Calculated properties

When gaseous Sb(NMe2)2 (name: bis(dimethylamido)antimony) is calculated with ωB97M-V without VV10//ωB97X-D3(BJ), the dipole moment is 0.20 D.